An O atom (bonded to 2 In and 2 Zn; 3.58 Å from the defect) at interstitial H (charge +1; as a hydroxyl; nearest metals In at 2.6 Å, In at 2.6 Å, In at 2.8 Å, Zn at 2.9 Å and Zn at 3.1 Å) in indium zinc oxide (amorphous, 1 In per 1 Zn) was studied in DFT-r2SCAN (remark: not checked against measurements; a learned potential made the glass; without the cell's charged background, about 0.2 eV higher per unit of positive charge; with the core hole its sign may differ), where its initial-state contribution to the O 1s binding energy shift from the average over O atoms in the defect-free film equals 0.01 eV and its O 1s binding energy shift in the initial-state approximation, relative to the same atom without the defect equals 0.10 eV.
An O atom (bonded to 2 In and 1 Ga; 3.06 Å from the defect) at an O vacancy holding one H (charge +1; as H on metal; the missing O was bonded to 4 In; nearest metals In at 2.2 Å, In at 2.2 Å, In at 2.5 Å, In at 2.6 Å and Ga at 3.6 Å) in indium gallium oxide (amorphous, 2 In per 1 Ga) was studied in DFT-r2SCAN (remark: not checked against measurements; a learned potential made the glass; without the cell's charged background, about 0.2 eV higher per unit of positive charge; with the core hole its sign may differ), where its initial-state contribution to the O 1s binding energy shift from the average over O atoms in the defect-free film equals -0.17 eV and its O 1s binding energy shift in the initial-state approximation, relative to the same atom without the defect equals 0.03 eV.
An O atom (bonded to 3 In and 1 Ga; 2.86 Å from the defect) at an O vacancy holding two H (charge +2; as one H on metal and a hydroxyl; the missing O was bonded to 2 In and 1 Ga; nearest metals In at 2.0 Å, In at 2.1 Å, Ga at 2.8 Å, Ga at 3.0 Å and Ga at 3.4 Å) in amorphous In-Ga-Zn oxide (In:Ga:Zn = 3:2:1) was studied in DFT-r2SCAN (remark: not checked against measurements; a learned potential made the glass; without the cell's charged background, about 0.2 eV higher per unit of positive charge; with the core hole its sign may differ), where its initial-state contribution to the O 1s binding energy shift from the average over O atoms in the defect-free film equals 0.52 eV and its O 1s binding energy shift in the initial-state approximation, relative to the same atom without the defect equals 0.49 eV.
An O atom (bonded to 2 In and 1 Ga; 3.29 Å from the defect) at an O vacancy (charge 0; the missing O was bonded to 1 In and 2 Ga; nearest metals Ga at 1.6 Å, In at 1.7 Å, Ga at 2.8 Å, Ga at 3.2 Å and Ga at 3.6 Å) in amorphous 2:3:1 indium-gallium-zinc oxide was studied in DFT-r2SCAN (remark: not checked against measurements; a learned potential made the glass; includes a lasting rearrangement of the glass; with the core hole its sign may differ), where its initial-state contribution to the O 1s binding energy shift from the average over O atoms in the defect-free film equals -0.08 eV and its O 1s binding energy shift in the initial-state approximation, relative to the same atom without the defect equals -0.15 eV.
An O atom (bonded to 3 In and 1 Ga; 2.42 Å from the defect) at interstitial H (charge -1; as H on metal; nearest metals Ga at 1.6 Å, In at 2.0 Å, Ga at 2.7 Å, In at 2.7 Å and Ga at 3.3 Å) in amorphous In-Ga oxide (In:Ga = 1:1) was studied in DFT-r2SCAN (remark: not checked against measurements; a learned potential made the glass; usually not the lowest form at this charge; without the cell's charged background, about 0.2 eV higher per unit of positive charge; with the core hole its sign may differ), where its initial-state contribution to the O 1s binding energy shift from the average over O atoms in the defect-free film equals 0.16 eV and its O 1s binding energy shift in the initial-state approximation, relative to the same atom without the defect equals -0.22 eV.
An O atom (bonded to 4 In; 3.41 Å from the defect) at an O vacancy with one H 2.6 Å away (charge -1; as H on metal; the missing O was bonded to 3 In; the metals nearest to the vacant site are In at 1.6 Å, In at 2.2 Å, In at 2.5 Å, In at 2.8 Å and Ga at 3.0 Å) in indium gallium oxide (amorphous, 3 In per 1 Ga) was studied in DFT-r2SCAN (remark: not checked against measurements; a learned potential made the glass; it may ionize in a larger cell; metals trap two of the electrons, and in HSE06 such forms are almost never as stable as charge +1; without the cell's charged background, about 0.2 eV higher per unit of positive charge; with the core hole its sign may differ), where its initial-state contribution to the O 1s binding energy shift from the average over O atoms in the defect-free film equals 0.41 eV and its O 1s binding energy shift in the initial-state approximation, relative to the same atom without the defect equals 0.14 eV.
An O atom (bonded to 1 In, 1 Ga and 1 Zn; 3.79 Å from the defect) at an O vacancy (charge +2; the missing O was bonded to 2 Ga and 1 Zn; nearest metals Ga at 1.9 Å, Zn at 2.1 Å, Ga at 2.6 Å, Ga at 3.4 Å and Ga at 3.4 Å) in amorphous 1:4:1 indium-gallium-zinc oxide was studied in DFT-r2SCAN (remark: not checked against measurements; a learned potential made the glass; includes a lasting rearrangement of the glass; without the cell's charged background, about 0.2 eV higher per unit of positive charge; with the core hole its sign may differ), where its initial-state contribution to the O 1s binding energy shift from the average over O atoms in the defect-free film equals 0.04 eV and its O 1s binding energy shift in the initial-state approximation, relative to the same atom without the defect equals 0.05 eV.
An O atom (bonded to 1 In and 2 Ga; 3.77 Å from the defect) at an O vacancy (charge +2; the missing O was bonded to 1 In and 2 Ga; nearest metals Ga at 2.0 Å, In at 2.4 Å, Ga at 3.0 Å, Ga at 3.1 Å and Ga at 3.2 Å) in amorphous 1:2:1 indium-gallium-zinc oxide was studied in DFT-r2SCAN (remark: not checked against measurements; a learned potential made the glass; without the cell's charged background, about 0.2 eV higher per unit of positive charge; with the core hole its sign may differ), where its initial-state contribution to the O 1s binding energy shift from the average over O atoms in the defect-free film equals -0.32 eV and its O 1s binding energy shift in the initial-state approximation, relative to the same atom without the defect equals -0.16 eV.